First-principles data

Compound  System  Functional  Remark  Result
gaseous ZnMe(CH2tBu)  name: methyl(neopentyl)zinc  G0W0@ωB97X-D3(BJ)//ωB97X-D3(BJ)  -  ionisation energy of occupied level 1, counted from the highest, degenerate levels grouped 9.0 eV
SiHI<sub>2</sub>* on Si-terminated NbSi<sub>2</sub>(10-12) precovered by CH<sub>3</sub>* at 7.8 nm⁻²  supercell area of 1.53 nm²  RPBE//rev-vdW-DF2  the same calculation in rev-vdW-DF2 missed its lab check on clean surfaces; the surface itself rearranges; the layer rearranges into a higher form than its reference, and a lower one may exist; an adsorbate has partly split; an adsorbed state may be short-lived; may include a further rebuilding of the surface  adsorption energy relative to that on the clean surface (positive = destabilized) 1.60 eV